Simulation summary

* Nb2WVO8 [Cmmm, orthorhombic]: r2SCAN+rVV10 (remark: not the ground state) magnetization M 0.23 μB per atom
* Hf3Cr2C2N3 [I4mm, tetragonal]: GGA-PBEsol magnetization M 0.48 μB per atom